{"formula": "wurtzite InN", "sg": "P63mc", "case": "(10-10) surface, 9.3 Å film", "xc": "RPBE", "electron affinity [eV]": 4.41, "experimental value": "InN (P63mc): electron affinity 5.8 eV"}
{"formula": "GeSb2Se4", "case": "neutral Se-on-Ge antisite defect (Se_Ge) in a sheet, simulation box of 28 atoms", "xc": "PBE", "remark": "doubtful", "electron affinity [eV]": 4.59}
{"formula": "alpha-cristobalite O2Si(001) surface", "case": "film 7.0 angstroms in thickness", "xc": "PBEsol", "electron affinity [eV]": 4.48, "experimental value": "O2Si (amorphous): electron affinity 0.9 eV (300 K, approximate)"}
{"formula": "MgTe", "sg": "F-43m", "case": "(110) surface, 4.6 Å film", "xc": "HSE06@PBE", "electron affinity [eV]": 2.83}
{"formula": "AlAs2Ga2Sb(010) surface", "sg": "Cm", "case": "film 4.2 angstroms in thickness", "xc": "HSE06", "electron affinity [eV]": 3.41}
{"formula": "Hf3SSe5", "sg": "Cm", "case": "2D sheet, 1-layer", "xc": "rev-vdW-DF2", "electron affinity [eV]": 5.12}
{"formula": "ordered Bi2S1.5Te1.5", "sg": "C2/m", "case": "2D sheet, 2-layer slab", "xc": "PBE+D3(BJ)", "electron affinity [eV]": 4.97}
{"formula": "ordered Si0.5Ge0.25Sn0.25(11-20) surface", "sg": "R3m", "case": "film thickness: 4.1 Å, termination: H", "xc": "PBEsol", "electron affinity [eV]": 2.97}
{"formula": "Al2NP(11-20) surface", "sg": "P3m1", "case": "film 5.2 angstroms in thickness", "xc": "LDA", "electron affinity [eV]": 4.09}
{"formula": "ordered SnS0.5Se0.5(11-20) surface", "sg": "R-3m", "case": "film 8.3 angstroms in thickness", "xc": "PBEsol", "electron affinity [eV]": 3.84}
{"formula": "ordered GaP0.5As0.5(11-20) surface", "sg": "P3m1", "case": "film 7.9 angstroms in thickness", "xc": "PBE", "electron affinity [eV]": 3.79}
{"formula": "BiBr4I2Sb", "case": "2D sheet", "xc": "PBE", "electron affinity [eV]": 4.18}